With DFT (PBEsol), we obtain for Ti4PAsBi2 in P2/m an incompressibility of 103 GPa.